{"formula": "Ga3AlP2As2", "sg": "Cm", "xc": "PBE", "hole mass (harmonic mean over directions) [m_e]": 0.190}
{"formula": "CaSnF2I2", "sg": "No. 99", "xc": "SCAN", "remark": "doubtful", "hole mass (harmonic mean over directions) [m_e]": 1.046}